First-principles data

r2SCAN meta-GGA gives NbN (space group Fm-3m) (in tension along [110], other stresses relaxed) (remark: in r2SCAN the structure is unstable, or nearly so, even before it's strained) a strain energy (at 1% tensile strain) of 0.7 meV/atom, a strain energy (at 2.5% tensile strain) of 4.8 meV/atom, a strain energy (at 5% tensile strain) of 18.8 meV/atom, a strain energy (at 6.2% tensile strain) of 28.1 meV/atom, a strain energy (at 6.6% tensile strain) of 30.9 meV/atom and a strain energy (at 6.9% tensile strain) of 33.0 meV/atom.
rev-vdW-DF2 gives CH3NCHC(CH2)OH on Ni-terminated δ-Ni2Si(100), axes b < a < c a zero-point energy change on adsorption of 0.02 eV, a net Bader charge on the adsorbate of -0.25 e, a work function change on adsorption (one adsorbate per 1.05 nm²) of -0.55 eV and a highest harmonic wavenumber of the adsorbate of 3298 cm-1.
transition-state theory with Eckart tunneling on ωB97M-V//ωB97X-D3(BJ) gives gas-phase ligand exchange between RuF5 and AlH3 to form RuHF4 and AlH2F (remark: not checked against measurements; part of the path wasn't followed, so the barrier may be higher; overstated, as the saddle lies below the reactants; the pair may be trapped as a complex) a log10 of the reaction probability per collision (100 °C, high-pressure limit) of -0.1, a log10 of the reaction probability per collision (200 °C, high-pressure limit) of -0.5, a log10 of the reaction probability per collision (300 °C, high-pressure limit) of -0.9 and a log10 of the reaction probability per collision (400 °C, high-pressure limit) of -1.2.
r2SCAN+rVV10 predicts that Al,Nb-codoped polar orthorhombic HfO2 (Pca2₁) with 3.12% Al and 3.12% Nb on the cation sites (zero pressure, one Hf30AlNbO64 SQS) has a mean Bader charge of Al of 2.60 e, a mean Bader charge of Hf of 2.73 e, a mean Bader charge of Nb of 2.88 e and a mean Bader charge of O of -1.37 e.
ωB97M-V/SMD//B3LYP-D4 gives HF2⁻ attack on Si(GeH3)F2–H (molecular model of SiGe) in water with rupture of the Si–H bond (3 additional explicit water molecules, 1 M etchant, associative mechanism) (remark: this method missed its lab check) a gas-phase electronic part of the Gibbs energy barrier at 25 °C of 87.1 kJ/mol, a continuum solvation part of the Gibbs energy barrier at 25 °C of -51.1 kJ/mol, a zero-point part of the Gibbs energy barrier at 25 °C of -8.4 kJ/mol, a thermal enthalpy part of the Gibbs energy barrier at 25 °C of -1.9 kJ/mol and an entropic (-TΔS) part of the Gibbs energy barrier at 25 °C of 3.0 kJ/mol.
r2SCAN + T-matrix and Boltzmann transport gives the phosphorus monovacancy (V_P) in zinc-blende AlP (space group F-43m, no. 216) (defect charge +1, carrier-phonon scattering not included) (remark: this method missed its lab check on dopants that give free carriers; the defect's scattering is probably a little low; a lower structure may have been missed; this charge state may not be the stable one; rough, as an atom is too loosely held to be harmonic) a threshold defect concentration (lowering the lattice thermal conductivity at 300 K by 10%) of 1.8e+18 cm⁻³ and a threshold defect concentration (lowering the lattice thermal conductivity at 300 K by 50%) of 3.7e+19 cm⁻³.
ωB97X-D3(BJ) gives gaseous Rh(allyl)(CO)2 (name: (allyl)dicarbonylrhodium) a Hirshfeld charge on the Rh atom of 0.16 e, a Hirshfeld charge on the allyl ligand of -0.06 e and a Hirshfeld charge on each carbonyl ligand of -0.05 e.
ωB97M-V//ωB97X-D3(BJ) gives gaseous ReO2F2 (name: difluorodioxorhenium) a change in the cation's energy on relaxing from the neutral's geometry of -0.92 eV and a change in the anion's energy on relaxing from the neutral's geometry of -0.56 eV.
LAK on r2SCAN geometries gives an O atom (bonded to 3 Ga at 1.83 to 2.08 Å) in amorphous ternary oxide containing gallium and zinc in a mole ratio of 1 to 2 (pristine, quenched model 1) (remark: such values missed their lab check; a learned potential made the glass) a quadrupole coupling C_Q of ¹⁷O of 4.94 MHz.
ωB97X-D3(BJ) gives gaseous NF (name: nitrogen monofluoride) a N-F distance of 1.309 Å.
harmonic transition-state theory on r2SCAN+rVV10//rev-vdW-DF2 predicts that the H-transfer step from adsorbed CH3CH to the Rh(211) surface, CH3CH* → CH3C* + H* (remark: the same calculation in rev-vdW-DF2 missed its lab check on barriers; the slab's lower magnetic state isn't used) has a log10 of the forward rate constant in s⁻¹ (200 °C) of 12.0, a log10 of the forward rate constant in s⁻¹ (300 °C) of 12.1, a log10 of the forward rate constant in s⁻¹ (400 °C) of 12.2 and a log10 of the backward rate constant in s⁻¹ (300 °C, per site at unit coverages) of 5.3.
HSE06 on r2SCAN+rVV10 geometries predicts that h-BN-like bulk Al0.75Sc0.25N (layers kept flat) with 2.08% cation-site Mg and 2.08% anion-site O substitution (zero pressure, one Al35Sc12MgN47O SQS) (remark: not checked against measurements) has an energy relative to the wurtzite phase of 110.7 meV per formula unit.
r2SCAN+rVV10//rev-vdW-DF2 gives SiBrI2 adsorbed on the (131) surface of C54-phase TiSi2 with mixed Si/Ti termination (lattice parameters a < b < c) (remark: the same calculation in rev-vdW-DF2 missed its lab check; some starts fell apart, so it may be short-lived) a formation energy (against HBr(g), SiH4(g), HI(g) and H2(g)) of -4.86 eV.
harmonic transition-state theory on rev-vdW-DF2 gives CHCO(a) → CH(a) + CO(a) on the iridium (211) surface (remark: this method missed its lab check on barriers) a log10 of the forward rate constant in s⁻¹ (200 °C) of 9.1, a log10 of the forward rate constant in s⁻¹ (300 °C) of 10.0, a log10 of the forward rate constant in s⁻¹ (400 °C) of 10.6 and a log10 of the backward rate constant in s⁻¹ (300 °C, per site at unit coverages) of -1.3.
B2GP-PLYP-D3(BJ)//ωB97X-D3(BJ) gives the gas-phase ion-pair formation e⁻ + RhCp(py) → Rh(py)⁺ (rearranged) + Cp⁻ + e⁻ (py: pyridine) (remark: not checked against measurements) a thermochemical threshold energy at 0 K of 8.59 eV.
ωB97X-D3(BJ) predicts that the gas-phase silylation TS for Ti(CH3)Cl3 + SiH4 → Ti(SiH3)Cl3 + CH4 (singlet pathway) has a H-C distance (forming bond) of 1.43 Å and a H-C Mayer bond order (forming bond) of 0.36.